Calculated properties

[HSE06 hybrid DFT] zinc-blende AlAs [F-43m], Li on Al's site, charge -2: Li-As bond length (4 nearest As atoms) = 2.45 angstrom, radial force constant kr between Li and each of its 4 nearest As neighbours = 2.9 eV/Å²
[r2SCAN meta-GGA] zinc-blende indium monoarsenide, lithium at an interstitial site (Li_i), q = +1: Li-As bond length (4 nearest As atoms) = 2.65 angstrom, Li-In bond length (6 nearest In atoms) = 3.14 angstrom
[DFT (PBEsol)] zinc-blende gallium monoarsenide [F-43m, No. 216], lithium at an interstitial site (Li_i), q = +1: Li-As bond length (4 nearest As atoms) = 2.51 angstrom, radial force constant kr between Li and each of its 4 nearest As neighbours = 2.0 eV/Å², Li-Ga bond length (6 nearest Ga atoms) = 2.89 angstrom, radial force constant kr between Li and each of its 6 nearest Ga neighbours = 0.9 eV/Å²